Calculated properties

non-crystalline InGaZnO4 formed by cooling at 270 kelvin per picosecond, O atom (bonded to 1 Ga and 3 Zn; 3.00 Å from the defect) at an O vacancy holding one H (charge +1; as H on metal; the missing O was bonded to 2 In and 2 Zn; nearest metals Zn at 2.0 Å, Zn at 2.0 Å, In at 2.1 Å, Zn at 3.2 Å and Ga at 3.3 Å)
functional: r2SCAN
remark: such values missed their lab check; a learned potential made the glass; includes a lasting rearrangement of the glass
¹⁷O quadrupole coupling C_Q (eQV_zz/h): -3.40 MHz
EFG asymmetry parameter η: 0.28

amorphous In-Ga-Zn oxide (In:Ga:Zn = 3:1:1), O atom (bonded to 1 In and 2 Ga; 3.72 Å from the defect) at interstitial H (charge +1; as a hydroxyl; nearest metals In at 2.6 Å, Zn at 2.7 Å, In at 2.7 Å, Ga at 2.7 Å and In at 2.8 Å)
functional: r2SCAN
remark: such values missed their lab check; a learned potential made the glass
¹⁷O quadrupole coupling C_Q (eQV_zz/h): 3.76 MHz
EFG asymmetry parameter η: 0.59